r²SCAN predicts that Ag4Ga2Sc3 (space group C2/m, monoclinic) has a 3d orbital population per Sc atom (occupied states) of 1.8, a scandium 3d band centre (filled states only, Fermi level at zero) of -1.86 eV, a 4d orbital population per Ag atom (occupied states) of 9.7, a silver 4d band centre (filled states only, Fermi level at zero) of -5.31 eV, a 4s orbital population per Ga atom (occupied states) of 1.4 and a gallium 4s band centre (filled states only, Fermi level at zero) of -6.65 eV.
r²SCAN gives AgF5Ge (space group C2/c, monoclinic) a 2p orbital population per F atom (occupied states) of 5.6 and a F 2p-band center vs. VBM (occupied states) of -4.32 eV.
r2SCAN+rVV10 gives C20H36I2N4NiO2 (space group P-1) a 2p orbital population per C atom (occupied states) of 2.9, a C 2p-band center vs. VBM (occupied states) of -5.80 eV, a 2p orbital population per O atom (occupied states) of 4.3, an O 2p-band center vs. VBM (occupied states) of -4.77 eV, a 5p orbital population per I atom (occupied states) of 5.4 and an I 5p-band center vs. VBM (occupied states) of -1.75 eV.
r2SCAN+U+rVV10 gives Cl8CsFe2Pb (space group P-1, triclinic) a 5p orbital population per Cs atom (occupied states) of 6.0, a cesium 5p band centre (filled states only, Fermi level at zero) of -7.47 eV, a 6s orbital population per Pb atom (occupied states) of 2.0, a lead 6s band centre (filled states only, Fermi level at zero) of -7.14 eV, a 6p orbital population per Pb atom (occupied states) of 1.2 and a 3d orbital population per Fe atom (occupied states) of 6.0.
r²SCAN predicts that Y3SnN2 (space group P63/mmc) has a 2p orbital population per N atom (occupied states) of 4.1 and a nitrogen 2p band centre (filled states only, Fermi level at zero) of -3.68 eV.
r²SCAN gives AgLa3Rh (space group Cmcm, orthorhombic) a 4d orbital population per Ag atom (occupied states) of 9.7 and a silver 4d band centre (filled states only, Fermi level at zero) of -5.00 eV.
r²SCAN gives CoFeHfTa (space group F-43m, cubic) a 5d orbital population per Hf atom (occupied states) of 3.2, a hafnium 5d band centre (filled states only, Fermi level at zero) of -2.74 eV, a 5d orbital population per Ta atom (occupied states) of 4.0, a tantalum 5d band centre (filled states only, Fermi level at zero) of -2.67 eV, a 3d orbital population per Fe atom (occupied states) of 6.9 and an iron 3d band centre (filled states only, Fermi level at zero) of -1.96 eV.
r²SCAN predicts that Ba2In13Ir4 (space group Cmc2_1, orthorhombic) has a 5p orbital population per In atom (occupied states) of 2.1 and an indium 5p band centre (filled states only, Fermi level at zero) of -3.31 eV.
r²SCAN predicts that Cl3Li13N10P4 (space group Fm-3m, cubic) has a 3p orbital population per P atom (occupied states) of 1.4, a P 3p-band center vs. VBM (occupied states) of -6.04 eV, a 2p orbital population per N atom (occupied states) of 4.6, a N 2p-band center vs. VBM (occupied states) of -2.69 eV, a 3p orbital population per Cl atom (occupied states) of 5.7 and a Cl 3p-band center vs. VBM (occupied states) of -3.33 eV.
r²SCAN gives Ge4Pd2Sc3 (space group C2/m, monoclinic) a 3d orbital population per Sc atom (occupied states) of 1.9, a scandium 3d band centre (filled states only, Fermi level at zero) of -2.03 eV, a 4d orbital population per Pd atom (occupied states) of 9.3, a palladium 4d band centre (filled states only, Fermi level at zero) of -3.75 eV, a 4s orbital population per Ge atom (occupied states) of 1.4 and a germanium 4s band centre (filled states only, Fermi level at zero) of -9.05 eV.
r2SCAN+rVV10 gives MnPo2Rb2S6 (space group P6_3/mcm, hexagonal) a 4p orbital population per Rb atom (occupied states) of 6.0, a Rb 4p-band center vs. VBM (occupied states) of -11.21 eV, a 3d orbital population per Mn atom (occupied states) of 5.3, a Mn 3d-band center vs. VBM (occupied states) of -2.40 eV, a 6p orbital population per Po atom (occupied states) of 2.9 and a 3p orbital population per S atom (occupied states) of 4.9.
r2SCAN+rVV10 gives Bi4Ca3Sr2 (space group P2_1/c, monoclinic) a 6s orbital population per Bi atom (occupied states) of 1.8, a Bi 6s-band center vs. VBM (occupied states) of -10.38 eV, a 6p orbital population per Bi atom (occupied states) of 4.7 and a Bi 6p-band center vs. VBM (occupied states) of -1.83 eV.
r²SCAN predicts that AlC2SnTi4 (space group P-6m2, hexagonal) has a 3d orbital population per Ti atom (occupied states) of 2.8, a titanium 3d band centre (filled states only, Fermi level at zero) of -2.44 eV, a 3p orbital population per Al atom (occupied states) of 2.3, an aluminum 3p band centre (filled states only, Fermi level at zero) of -2.49 eV, a 5s orbital population per Sn atom (occupied states) of 1.4 and a tin 5s band centre (filled states only, Fermi level at zero) of -7.88 eV.
r²SCAN gives O4Tl3V (space group Imm2, orthorhombic) a 2p orbital population per O atom (occupied states) of 4.8 and an O 2p-band center vs. VBM (occupied states) of -2.42 eV.
r²SCAN predicts that Ba20Ga5Rh7O44 (space group Pm) has a 5p orbital population per Ba atom (occupied states) of 5.9, a barium 5p band centre (filled states only, Fermi level at zero) of -11.60 eV, a 4s orbital population per Ga atom (occupied states) of 0.5, a gallium 4s band centre (filled states only, Fermi level at zero) of -6.07 eV, a 4p orbital population per Ga atom (occupied states) of 0.8 and a gallium 4p band centre (filled states only, Fermi level at zero) of -3.79 eV.
r²SCAN predicts that FeGeMn (space group P-62m, hexagonal) has a 4p orbital population per Ge atom (occupied states) of 3.2 and a germanium 4p band centre (filled states only, Fermi level at zero) of -4.14 eV.
r²SCAN predicts that Gd2O5Ti (space group P2_1/c, monoclinic) has a 2p orbital population per O atom (occupied states) of 4.9 and an O 2p-band center vs. VBM (occupied states) of -1.72 eV.
r²SCAN predicts that F2LiNbO2 (space group P2_1/c, monoclinic) has a 4d orbital population per Nb atom (occupied states) of 2.4, a Nb 4d-band center vs. VBM (occupied states) of -3.35 eV, a 2p orbital population per O atom (occupied states) of 4.8, an O 2p-band center vs. VBM (occupied states) of -1.70 eV, a 2p orbital population per F atom (occupied states) of 5.6 and a F 2p-band center vs. VBM (occupied states) of -2.80 eV.
r2SCAN+rVV10 predicts that O6Pb3Tc (space group Cmc2_1, orthorhombic) has a 2p orbital population per O atom (occupied states) of 4.8 and an O 2p-band center vs. VBM (occupied states) of -4.53 eV.
r²SCAN predicts that LaNbSn3 (space group P6_3/mmc, hexagonal) has a 5s orbital population per Sn atom (occupied states) of 1.3, a tin 5s band centre (filled states only, Fermi level at zero) of -7.83 eV, a 5p orbital population per Sn atom (occupied states) of 2.6 and a tin 5p band centre (filled states only, Fermi level at zero) of -2.91 eV.
r²SCAN gives Al2Ir2Mn2TaTi (space group P-4m2, tetragonal) a 5d orbital population per Ir atom (occupied states) of 8.0, an iridium 5d band centre (filled states only, Fermi level at zero) of -3.98 eV, a 3p orbital population per Al atom (occupied states) of 2.5 and an aluminum 3p band centre (filled states only, Fermi level at zero) of -3.94 eV.
r2SCAN+rVV10 gives In3S8TiY3 (space group R-3m, rhombohedral) a 3p orbital population per S atom (occupied states) of 4.7 and a sulfur 3p band centre (filled states only, Fermi level at zero) of -3.55 eV.
r²SCAN predicts that Ir2La6PdRh (space group R3, rhombohedral) has a 5d orbital population per Ir atom (occupied states) of 8.0, an iridium 5d band centre (filled states only, Fermi level at zero) of -2.75 eV, a 4d orbital population per Pd atom (occupied states) of 9.2 and a palladium 4d band centre (filled states only, Fermi level at zero) of -3.65 eV.
r²SCAN predicts that GaNbTi3 (space group P2_1/m, monoclinic) has a 3d orbital population per Ti atom (occupied states) of 2.9, a titanium 3d band centre (filled states only, Fermi level at zero) of -1.27 eV, a 4d orbital population per Nb atom (occupied states) of 4.4, a niobium 4d band centre (filled states only, Fermi level at zero) of -1.60 eV, a 4s orbital population per Ga atom (occupied states) of 1.2 and a gallium 4s band centre (filled states only, Fermi level at zero) of -6.87 eV.
r²SCAN predicts that Cu5Rh3 (space group Cmmm, orthorhombic) has a 4d orbital population per Rh atom (occupied states) of 8.4, a rhodium 4d band centre (filled states only, Fermi level at zero) of -2.58 eV, a 3d orbital population per Cu atom (occupied states) of 9.7 and a copper 3d band centre (filled states only, Fermi level at zero) of -2.75 eV.
r²SCAN gives half-Heusler BiCuMg a 3d orbital population per Cu atom (occupied states) of 9.8, a copper 3d band centre (filled states only, Fermi level at zero) of -3.74 eV, a 6s orbital population per Bi atom (occupied states) of 1.8, a bismuth 6s band centre (filled states only, Fermi level at zero) of -11.63 eV, a 6p orbital population per Bi atom (occupied states) of 4.4 and a bismuth 6p band centre (filled states only, Fermi level at zero) of -3.42 eV.
r2SCAN+rVV10 gives C10H9NO6 (space group P-1, triclinic) a 2p orbital population per C atom (occupied states) of 2.6, a C 2p-band center vs. VBM (occupied states) of -4.43 eV, a 1s orbital population per H atom (occupied states) of 0.7, a H 1s-band center vs. VBM (occupied states) of -4.72 eV, a 2p orbital population per O atom (occupied states) of 4.4 and an O 2p-band center vs. VBM (occupied states) of -2.89 eV.
r²SCAN gives UMnAl2 (space group Cmcm) a 3p orbital population per Al atom (occupied states) of 2.0 and an aluminum 3p band centre (filled states only, Fermi level at zero) of -3.09 eV.
r²SCAN gives Y2ScNi9 (space group R-3m) a 4d orbital population per Y atom (occupied states) of 2.4, an yttrium 4d band centre (filled states only, Fermi level at zero) of -2.64 eV, a 3d orbital population per Sc atom (occupied states) of 1.8, a scandium 3d band centre (filled states only, Fermi level at zero) of -2.41 eV, a 3d orbital population per Ni atom (occupied states) of 8.8 and a nickel 3d band centre (filled states only, Fermi level at zero) of -2.04 eV.
r2SCAN+rVV10 gives Ag2Cl7CsRb2 (space group I4/mmm, tetragonal) a 5p orbital population per Cs atom (occupied states) of 6.0, a cesium 5p band centre (filled states only, Fermi level at zero) of -6.74 eV, a 4p orbital population per Rb atom (occupied states) of 6.0, a rubidium 4p band centre (filled states only, Fermi level at zero) of -9.49 eV, a 4d orbital population per Ag atom (occupied states) of 9.5 and a silver 4d band centre (filled states only, Fermi level at zero) of -3.56 eV.
r2SCAN+rVV10 predicts that ZrTi3Se8 (space group R-3m) has a 4d orbital population per Zr atom (occupied states) of 2.7, a 3d orbital population per Ti atom (occupied states) of 2.6, a titanium 3d band centre (filled states only, Fermi level at zero) of -2.97 eV, a 4p orbital population per Se atom (occupied states) of 4.5 and a selenium 4p band centre (filled states only, Fermi level at zero) of -2.89 eV.
r²SCAN predicts that ordered NiIn0.2Al0.8 (space group P4/mmm, tetragonal) has a 3d orbital population per Ni atom (occupied states) of 9.0, a nickel 3d band centre (filled states only, Fermi level at zero) of -2.26 eV, a 5s orbital population per In atom (occupied states) of 1.0, an indium 5s band centre (filled states only, Fermi level at zero) of -7.02 eV, a 5p orbital population per In atom (occupied states) of 2.4 and an indium 5p band centre (filled states only, Fermi level at zero) of -4.40 eV.